DFT results

| crystal | system | method | remark | O 1s binding energy (referenced to the vacuum level of the adsorbate-free surface, calibrated to one measured line) [eV] | E_B(O 1s) − E_B(substrate O 1s) [eV] | O 1s CLS in the initial-state approximation, relative to the substrate peak [eV] | core-hole screening contribution to the O 1s BE shift relative to the substrate signal [eV] |
|---|---|---|---|---|---|---|---|
| hydroxylated monoclinic ZrO2(-111), with 4.5 bridging OH per nm² | surface O atom (bonded to H and Zr, and to Al of the adsorbate; 0.2 Å above the adsorbate-free surface's top heavy atom) beside intact adsorbed AlMe2Cl, coverage 0.75 per nm² | r2SCAN ΔSCF on r2SCAN+rVV10 geometries | its lab check passed, but had no case like this; partly dissociated, with a bond stretched by over 18%; a bond of the surface opens | 536.44 | 1.78 | 0.48 | 1.30 |